DFT results

Task: estimate the r2SCAN+rVV10 on rescaled r2SCAN geometries result for the Br interstitial (Br_i) in orthorhombic molybdenum mononitride [Pnma] (most stable configuration, Br chemical potential from HBr (reactant) and H2 (product)) (remark: not checked against measurements; the defect's cell may have distorted, which slightly raises its energy; the small cell strains the interstitial, raising its energy).
Answer: E_sol (no ZPE) 8.41 eV and ZPE-corrected solution energy (ZPE from r2SCAN) 8.44 eV

Q: What does optB86b-vdW on r2SCAN geometries give for interstitial In in TaB2 [P6/mmm] (remark: not checked against measurements; it pushes an atom of B off its site)?
A: The In defect formation energy (reference: elemental bulk In) is 12.29 eV.

Q: What does r2SCAN+rVV10 give for one NO molecule in OH-containing amorphous SiO2 (OH/Si molar ratio 1/6, cell composition Si36O75H6) (guest in the most stable position of one cell, its centre 3.19 Å from the nearest atom of the empty glass, nearest guest–host pair N–O at 2.99 Å) (remark: not checked against measurements; the glass is a bond-switching model; the search can miss sites where the gas takes an electron or reacts)?
A: The E_sol (vs. free gas, < 0 if bound) is -0.34 eV and the vibrational zero-point contribution to the solution energy E_sol is 0.02 eV.

Task: estimate the PBEsol on r2SCAN geometries result for substitutional Si on the Al site (Si_Al) in cubic OsAl [Pm-3m] (remark: not checked against measurements).
Answer: defect formation energy of dissolved Si, chemical potentials fixed by bulk Si and bulk Al -0.48 eV